[transition-state theory on r2SCAN+rVV10] clean Si(001)-2x1 with its in-plane lattice constant changed by +1.5%, reaction SiH2Cl2(g) → SiHCl2* + H* (dissociative adsorption) at the two atoms of one dimer (bare Si and bare Si), surface cell area 2.44 nm² (remark: this method missed its lab check on barriers): log10 of the rate of crossing the barrier in s⁻¹ (from the gas at 1 Torr, per free site, 400 °C) = 2.8, log10 of the rate of crossing the barrier in s⁻¹ (from the gas at 1 Torr, per free site, 600 °C) = 2.5, log10 of the rate of crossing the barrier in s⁻¹ (from the gas at 1 Torr, per free site, 800 °C) = 2.3, log10 of the rate of crossing the barrier in s⁻¹ (from the gas at 1 Torr, per free site, 1000 °C) = 2.3, log10 of the rate constant of crossing the barrier in s⁻¹ (from the adsorbed state, 400 °C) = 11.2, log10 of the rate constant of crossing the barrier in s⁻¹ (from the adsorbed state, 600 °C) = 11.4
[transition-state theory on r2SCAN+rVV10] a-SiO2 (4.1 Si-CH3/nm²), etch step (*O)3Si(CH3) + HF(g) → (*O)2SiF(CH3) + *OH (HF breaking the Si-O back bond), Si site, reactant r(Si-O) = 1.62, 1.64, 1.67 Å and r(Si-C) = 1.85 Å, rupture of the 1.62 Å bond, A_cell = 1.45 nm² (remark: this method missed its lab check on barriers; may include the release of crowding strain; one patch of a glass that a learned potential made; one site of one small amorphous model): log10 of the rate of crossing the barrier in s⁻¹ (from the gas at 1 Torr, per free site, 25 °C) = -9.0, log10 of the rate of crossing the barrier in s⁻¹ (from the gas at 1 Torr, per free site, 250 °C) = -4.1, log10 of the rate of crossing the barrier in s⁻¹ (from the gas at 1 Torr, per free site, 600 °C) = -1.5, log10 of the rate constant of crossing the barrier in s⁻¹ (from the adsorbed state, 25 °C) = -6.1, log10 of the rate constant of crossing the barrier in s⁻¹ (from the adsorbed state, 250 °C) = 1.5, log10 of the rate constant of crossing the barrier in s⁻¹ (from the adsorbed state, 600 °C) = 5.5